Calculated properties

Task: estimate the hybrid DFT (HSE06) result for an N atom (bonded to 1 Si at 1.83 Å and 3 Ga at 1.93 to 1.96 Å; 3.1 Å from the defect's centre; 0.7 Å into the GaN from the interface at the N face (000-1) of GaN) at an N dangling bond (backed by three Ga) with O in place of the N (charge 0; 1.1 Å into the GaN from the interface at the N face (000-1) of GaN) in a stack of SiO2/GaN structure with polar interfaces (remark: one small model of the interface).
Answer: intrinsic-atomic-orbital (IAO) charge of N (ground state) -0.93 e

Task: estimate the hybrid DFT (HSE06) result for an N atom (bonded to 1 Al at 1.90 Å and 3 Ga at 1.94 to 1.98 Å; 3.2 Å from the defect's centre; 6.0 Å into the Al0.25Ga0.75N from the interface at the Ga face (0001) of GaN) at an N vacancy (charge +1; 6.1 Å into the Al0.25Ga0.75N from the interface at the Ga face (0001) of GaN) in a stack of pseudomorphic Al0.25Ga0.75N on GaN(0001) (remark: one small model of the interface; the alloy is an ordered stand-in).
Answer: intrinsic-atomic-orbital (IAO) charge of N (ground state) -0.90 e

Task: estimate the hybrid DFT (HSE06) result for an N atom (bonded to 3 Ga at 1.84 Å; 2.1 Å from the defect's centre; 6.1 Å into the GaN from the interface at the N face (000-1) of GaN) at a Ga vacancy (charge -3; 6.1 Å into the GaN from the interface at the Ga face (0001) of GaN) in a stack of GaN(0001)–Al2O3 interface structure (remark: one small model of the interface; the glass has partly ordered).
Answer: intrinsic-atomic-orbital (IAO) charge of N (ground state) -0.92 e